DFT results

oxygen interstitial close to the amorphous HfO2/amorphous In3GaZn2O8 interface, 5.1 Å into the amorphous HfO2 from interface 1, bonded to 2 Hf + 1 O at charge 0, bonded to 3 Hf at charge -2 by HISS (remark: one site in one model; a metastable level in HSE06; includes a wider rearrangement of the stack; the same calculation in HSE06 missed its lab check) → Fermi level above the amorphous In3GaZn2O8 VBM at which charge states 0 and -1 have equal formation energy 1.84 eV, Fermi level above the amorphous In3GaZn2O8 VBM at which charge states -1 and -2 have equal formation energy 1.35 eV